| compound | symmetry | system | theory | remark | result |
|---|---|---|---|---|---|
| CuY2S | P2_1/m, no. 11 | - | DFT-HSE06 | - | theoretical VBM–CBM gap 0.00 eV |
| SnIn3(100) | I4/mmm, no. 139 | 9.4 Å thin film | HISS | doubtful | density of states within about 0.2 eV of the Fermi energy 0.492 states/eV per atom |
| Zn4SSe2Te | R3m, no. 160 | - | DFT-HSE06 | - | conduction-band effective mass 0.15 m_e |
| CoCu2Sr2O2Se2(100) | I4/mmm, no. 139 | 3.9 Å thin film | DFT-PBEsol | - | specific surface energy 0.76 J m-2 |